| Compound | Case | Theory | Remark | E$_{th}$ (thermochemical, 0 K) [eV] |
|---|---|---|---|---|
| the gas-phase dissociative ionization e⁻ + CH2=C=CH2 → CH2C≡CH + H⁺ + 2 e⁻ | parent molecule: allene | PBE0-D3(BJ)//ωB97X-D3(BJ) | - | 17.40 |
| gas-phase negative ion formation via e⁻ + InBr$_2$ → InBr + Br⁻ | - | B2GP-PLYP-D3(BJ)//ωB97X-D3(BJ) | not checked against measurements | -1.85 |
| gas-phase dissociative ionization e⁻ + BCl3(thf) → BCl2(thf)⁺ + Cl + 2 e⁻ | thf: tetrahydrofuran | B2GP-PLYP-D3(BJ)//ωB97X-D3(BJ) | not checked against measurements | 9.73 |
| dissociative ionization of gaseous ZrHCl into ZrH + Cl⁺ + 2 e⁻ by electron impact | - | ωB97M-V//ωB97X-D3(BJ) | not checked against measurements; a ground state's spin is unsure | 18.26 |
| dipolar dissociation (DD) channel e⁻ + SnF(OH) → F⁻ + [Sn(OH)]⁺ + e⁻ (gas phase) | - | B2GP-PLYP-D3(BJ)//ωB97X-D3(BJ) | not checked against measurements | 8.60 |
| gas-phase dissociative electron attachment e⁻ + SiH(NsBu2) → Si(NsBu2)⁻ + H | - | ωB97M-V//ωB97X-D3(BJ) | not checked against measurements; a ground state's spin is unsure | 3.16 |
| gas-phase dissociative electron attachment e⁻ + Al(iPr)Cl → Al(iPr) + Cl⁻ | - | r2SCAN-D4//ωB97X-D3(BJ) | not checked against measurements | 0.45 |
| reaction SrI$_2$(g) + e⁻ → SrI⁻(g) + I(g) | - | ωB97M-V//ωB97X-D3(BJ) | not checked against measurements | 2.37 |
| the gas-phase dissociative ionization e⁻ + IrF3 → IrF2 + F⁺ + 2 e⁻ | - | CCSD(T)//ωB97X-D3(BJ) | not checked against measurements | 20.40 |
| the gas-phase ion-pair formation e⁻ + IrCl(CO) → Ir(CO)⁺ + Cl⁻ + e⁻ | - | r2SCAN-D4//ωB97X-D3(BJ) | not checked against measurements | 8.68 |
| gas-phase dissociative electron attachment e⁻ + GeCl2(NEtMe) → GeCl(NEtMe)⁻ + Cl | - | PBE0-D3(BJ)//ωB97X-D3(BJ) | not checked against measurements | 1.53 |
| gas-phase dissociative electron attachment e⁻ + GeHEt3 → GeEt3⁻ + H | - | B2GP-PLYP-D3(BJ)//ωB97X-D3(BJ) | not checked against measurements | 2.30 |
| gas-phase dissociative ionization e⁻ + GeH(OMe)2 → GeH(OMe)⁺ + OCH3 + 2 e⁻ | - | ωB97M-V//ωB97X-D3(BJ) | not checked against measurements | 10.80 |
| gas-phase dissociative electron attachment e⁻ + 4-ClC6H4NH2 → C6H4Cl (SMILES Clc1cc[c]cc1) + NH2⁻ | parent molecule: 4-chloroaniline | B2GP-PLYP-D3(BJ)//ωB97X-D3(BJ) | not checked against measurements | 3.80 |
| gas-phase dissociative electron attachment e⁻ + NEt3 → CH3CHN(CH2CH3)2 + H⁻ | parent molecule: triethylamine | r2SCAN-D4//ωB97X-D3(BJ) | not checked against measurements | 2.89 |
| electron-capture-induced dissociation of vapor-phase Ga(OSiH$_3$) into SiH$_3$O and Ga⁻ | - | r2SCAN-D4//ωB97X-D3(BJ) | not checked against measurements; an atom's spin-orbit lowering may be too small | 4.48 |
| gas-phase electron-impact dissociative ionization ScS + e⁻ → S⁺ + Sc + 2e⁻ | - | B2GP-PLYP-D3(BJ)//ωB97X-D3(BJ) | not checked against measurements | 15.11 |
| gas-phase dissociative electron attachment e⁻ + ZnMe(NEtMe) → Zn(NEtMe)⁻ + CH3 | - | r2SCAN-D4//ωB97X-D3(BJ) | not checked against measurements | 1.73 |
| the gas-phase dissociative electron attachment e⁻ + SnO → Sn⁻ + O | - | PBE0-D3(BJ)//ωB97X-D3(BJ) | not checked against measurements | 3.89 |
| polar dissociation of an isolated WH$_3$ molecule by electron impact to isomerized WH$_2$⁺ and H⁻ | - | ωB97M-V//ωB97X-D3(BJ) | not checked against measurements | 10.48 |
| gas-phase dissociative electron attachment e⁻ + IrCp(CO)(py) → IrCp(CO)⁻ + pyridine | py: pyridine | r2SCAN-D4//ωB97X-D3(BJ) | not checked against measurements | 0.24 |
| gas-phase ion-pair formation e⁻ + Ti(vinyl)Cl3 → TiCl3⁻ + C2H3⁺ + e⁻ | - | B2GP-PLYP-D3(BJ)//ωB97X-D3(BJ) | not checked against measurements | 9.31 |
| gas-phase dissociative electron attachment e⁻ + tBuNHNH2 → CH3C(CH2)(CH3)NHNH2 + H⁻ | parent molecule: tert-butylhydrazine | CCSD(T)//ωB97X-D3(BJ) | not checked against measurements | 3.59 |
| reaction InCl$_2$I(g) + e⁻ → InCl$_2$⁻(g) + I(g) | - | PBE0-D3(BJ)//ωB97X-D3(BJ) | not checked against measurements | -0.61 |
| gas-phase dissociative electron attachment e⁻ + CoCl2(OMe2) → CoCl(OMe2)⁻ (as loosely held pieces) + Cl | - | r2SCAN-D4//ωB97X-D3(BJ) | not checked against measurements | 3.35 |
| dissociative ionization of gaseous SiH$_2$BrI into SiH$_2$I + Br⁺ + 2 e⁻ by electron impact | - | ωB97M-V//ωB97X-D3(BJ) | not checked against measurements | 15.55 |
| gas-phase dissociative electron attachment e⁻ + Mo(NtBu)2F2 → Mo(NtBu)2F + F⁻ | - | r2SCAN-D4//ωB97X-D3(BJ) | not checked against measurements | 2.31 |
| gas-phase dissociative ionization e⁻ + HfCpH2 → HfCpH⁺ + H + 2 e⁻ | - | PBE0-D3(BJ)//ωB97X-D3(BJ) | not checked against measurements | 9.15 |
| gas-phase dissociative ionization e⁻ + ZnCl(iPr-amd) → Zn(iPr-amd) + Cl⁺ + 2 e⁻ | iPr-amd: N,N'-diisopropylacetamidinato | PBE0-D3(BJ)//ωB97X-D3(BJ) | not checked against measurements | 17.63 |
| gas-phase dissociative ionization e⁻ + Ru(allyl)I → Ru(allyl) + I⁺ + 2 e⁻ | - | B2GP-PLYP-D3(BJ)//ωB97X-D3(BJ) | not checked against measurements; includes a large, rough spin-orbit shift | 13.28 |
| the gas-phase ion-pair formation e⁻ + Hf(MeCp)2Me → Hf(MeCp)2⁺ + CH3⁻ + e⁻ | - | B2GP-PLYP-D3(BJ)//ωB97X-D3(BJ) | not checked against measurements | 8.44 |
| the gas-phase dissociative electron attachment e⁻ + P(O)H2 → P(O)H⁻ + H | - | ωB97M-V//ωB97X-D3(BJ) | not checked against measurements | 0.99 |